First-principles data

Compound  System  Theory  Remark  Log10 of the zero-point-corrected reverse rate per second (at 125 °C)  Log10 of the zero-point-corrected reverse rate per second (at 400 °C)
a Si dangling bond (backed by two Si and one Ge) near the interface of SiO2 on Si0.75Ge0.25(110) strained to Si  0.8 Å into the Si0.75Ge0.25 from interface 2, total charge +1, reaction: Si-H + H on an anion → bare Si + H2  HISS + transition-state theory with a kT/h prefactor  one path at one site in one model; the H2 is bound to the site; the same calculation in HSE06 missed its lab check  9.8  11.3
Si dangling bond back-bonded to two Si and one O near the Al₂O₃/Si(001) interface  0.6 Å into the Si from interface 1, the upper (001) face of Si against Al2O3, total charge 0, reaction: among the atoms of Si-H + HCl, a step that breaks Si-H and O-H and forms Si-Cl, Al-O and H-H  r2SCAN+rVV10 + transition-state theory with a kT/h prefactor  one path at one site in one model; a more direct path may be much lower; the products have a lower arrangement; not checked against measurements  5.0  8.5
unsaturated bond on a Si atom bonded to three other Si atoms, close to the interface of HfSiO₄ on Si(001)  0.6 Å into the Si from interface 1, the upper (001) face of Si against HfSiO4, total charge 0, reaction: Si• + H2S → Si-SH + H  HSE06 + transition-state theory with a kT/h prefactor  one path at one site in one model; a route with other bond changes is lower; the released atom ends up bonded, not free; an end point may not be fully relaxed; more than one step, with one saddle converged; not checked against measurements  9.5  11.1